DFT results

[r2SCAN] Hf4ZnP (space group I422): calculated density = 12.14 g/cc, E_compound − E_competing phases = -13 meV per atom, cohesive energy (E_coh) = 5.72 eV/atom, density of states at the Fermi level = 0.78 per eV per atom